DFT results

* Cs2SiCl3F3 (space group Fmm2): AM05 (remark: doubtful: it includes the strain energy of another functional's geometry) energy of mixing from Cs2SiF6 and Cs2SiCl6 in the Fm-3m structure 6.695 meV/atom